{"compound": "a-InGaZnO4 (cooling rate 3 K/ps)", "system": "In atom (bonded to 5 O; 2.86 Å from the defect) at an O vacancy (charge +2; the missing O was bonded to 2 In and 1 Ga; nearest metals Ga at 2.3 Å, In at 2.5 Å, Zn at 2.6 Å, In at 2.9 Å and Zn at 3.2 Å)", "method": "HSE06 on r²SCAN geometries", "remark": "such values missed their lab check, which had only other elements; a learned potential made the glass; includes a lasting rearrangement of the glass; the sign means little, as η is near 1", "quadrupole coupling constant C_Q of ¹¹⁵In [MHz]": -111}
{"compound": "non-crystalline In-Zn oxide of metal composition In:Zn = 2:1", "system": "In atom (bonded to 5 O at 2.04 to 2.29 Å), non-defective cell, melt-quench realization 8", "method": "r2SCAN", "remark": "such values missed their lab check, which had only other elements; a learned potential made the glass", "quadrupole coupling constant C_Q of ¹¹⁵In [MHz]": -303, "η (EFG)": 0.30}
{"compound": "amorphous InGaZnO_x (In/Ga/Zn molar ratio 3/1/1)", "system": "In atom (bonded to 6 O; 3.95 Å from the defect) at an O vacancy holding one H (charge +1; as H on metal; the missing O was bonded to 3 In and 1 Zn; nearest metals In at 2.1 Å, In at 2.2 Å, Zn at 2.2 Å, In at 2.4 Å and Ga at 2.9 Å)", "method": "r2SCAN", "remark": "such values missed their lab check, which had only other elements; a learned potential made the glass", "quadrupole coupling constant C_Q of ¹¹⁵In [MHz]": 121, "η (EFG)": 0.61}
{"compound": "non-crystalline In-Ga oxide of metal composition In:Ga = 3:1", "system": "In atom (neighbours O at 2.11, 2.12, 2.14, 2.17, 2.21 and 2.57 Å; nearest metal In at 3.22 Å; 2.6 Å from the defect) at interstitial H (charge +1; as a hydroxyl; nearest metals Ga at 2.4 Å, In at 2.6 Å, In at 2.7 Å, In at 2.8 Å and In at 3.1 Å)", "method": "LAK on r²SCAN geometries", "remark": "such values missed their lab check, which had only other elements; a learned potential made the glass", "quadrupole coupling constant C_Q of ¹¹⁵In [MHz]": -144, "η (EFG)": 0.39}
{"compound": "non-crystalline In-Ga oxide of metal composition In:Ga = 2:1", "system": "In atom (bonded to 5 O; 2.75 Å from the defect) at interstitial H (charge -1; as a hydroxyl; nearest metals Ga at 2.6 Å, In at 2.7 Å, In at 2.7 Å, In at 2.8 Å and Ga at 3.0 Å)", "method": "r2SCAN", "remark": "such values missed their lab check, which had only other elements; a learned potential made the glass; it may ionize in a larger cell; metals trap two of the electrons, and in HSE06 such forms are almost never as stable as charge +1; the sign means little, as η is near 1", "quadrupole coupling constant C_Q of ¹¹⁵In [MHz]": 106, "η (EFG)": 0.96}
{"compound": "amorphous InGaZnO_x (In/Ga/Zn molar ratio 10/1/1)", "system": "In atom (with a share of the trapped electrons; neighbours O at 2.15, 2.16, 2.17 and 2.39 Å; nearest metal In at 2.96 Å; 2.18 Å from the defect) at an O vacancy holding one H (charge -1; as H on metal; the missing O was bonded to 3 In; nearest metals In at 1.8 Å, In at 2.2 Å, In at 2.2 Å, In at 2.9 Å and In at 3.6 Å)", "method": "LAK on r²SCAN geometries", "remark": "such values missed their lab check, which had only other elements; a learned potential made the glass; it may ionize in a larger cell; metals trap two of the electrons, and in HSE06 such forms are almost never as stable as charge +1; the sign means little, as η is near 1", "quadrupole coupling constant C_Q of ¹¹⁵In [MHz]": -174, "η (EFG)": 0.92}
{"compound": "amorphous InGaZnO_x (In/Ga/Zn molar ratio 2/1/1)", "system": "In atom (bonded to 6 O; 3.21 Å from the defect) at an O vacancy holding two H (charge +2; as one H on metal and a hydroxyl; the missing O was bonded to 1 In, 2 Ga and 1 Zn; nearest metals Ga at 1.7 Å, Zn at 2.0 Å, In at 2.2 Å, Ga at 2.9 Å and In at 3.8 Å)", "method": "r2SCAN", "remark": "such values missed their lab check, which had only other elements; a learned potential made the glass", "quadrupole coupling constant C_Q of ¹¹⁵In [MHz]": 96, "η (EFG)": 0.46}
{"compound": "non-crystalline In-Zn oxide of metal composition In:Zn = 5:1", "system": "In atom (bonded to 4 O; 3.07 Å from the defect) at interstitial H (charge +1; as a hydroxyl; nearest metals In at 2.6 Å, In at 2.7 Å, In at 2.8 Å, In at 2.9 Å and In at 3.1 Å)", "method": "HSE06 on r²SCAN geometries", "remark": "such values missed their lab check, which had only other elements; a learned potential made the glass", "quadrupole coupling constant C_Q of ¹¹⁵In [MHz]": 205}
{"compound": "glassy In2O3", "system": "In atom (bonded to 5 O; 2.57 Å from the defect) at interstitial H (charge +1; as a hydroxyl; nearest metals In at 2.4 Å, In at 2.6 Å, In at 2.7 Å, In at 2.9 Å and In at 3.0 Å)", "method": "HSE06 on r²SCAN geometries", "remark": "such values missed their lab check, which had only other elements; a learned potential made the glass", "quadrupole coupling constant C_Q of ¹¹⁵In [MHz]": -257}
{"compound": "non-crystalline In-Ga oxide of metal composition In:Ga = 1:1", "system": "In atom (bonded to 5 O; to 6 O without the defect; 2.42 Å from the defect) at an O vacancy (charge 0; the missing O was bonded to 3 In and 1 Ga; nearest metals Ga at 1.5 Å, In at 2.0 Å, In at 2.4 Å, In at 2.5 Å and Ga at 3.5 Å)", "method": "HSE06 on r²SCAN geometries", "remark": "such values missed their lab check, which had only other elements; a learned potential made the glass", "quadrupole coupling constant C_Q of ¹¹⁵In [MHz]": 201}
{"compound": "amorphous InGaZnO_x (In/Ga/Zn molar ratio 2/3/1)", "system": "In atom (bonded to 6 O; 3.26 Å from the defect) at an O vacancy holding two H (charge 0; as two H on metals; the missing O was bonded to 1 In and 2 Ga; nearest metals Ga at 2.0 Å, In at 2.1 Å, Ga at 2.5 Å, In at 3.0 Å and Ga at 3.4 Å)", "method": "HSE06 on r²SCAN geometries", "remark": "such values missed their lab check, which had only other elements; a learned potential made the glass; the sign means little, as η is near 1", "quadrupole coupling constant C_Q of ¹¹⁵In [MHz]": 192}
{"compound": "amorphous In-Zn oxide (In:Zn = 1:1)", "system": "In atom (bonded to 5 O; 3.23 Å from the defect) at interstitial H (charge -1; as a hydroxyl; nearest metals Zn at 2.5 Å, Zn at 2.6 Å, Zn at 2.7 Å, In at 2.9 Å and Zn at 3.2 Å)", "method": "r2SCAN", "remark": "such values missed their lab check, which had only other elements; a learned potential made the glass; it may ionize in a larger cell; metals trap two of the electrons, and in HSE06 such forms are almost never as stable as charge +1", "quadrupole coupling constant C_Q of ¹¹⁵In [MHz]": 222, "η (EFG)": 0.61}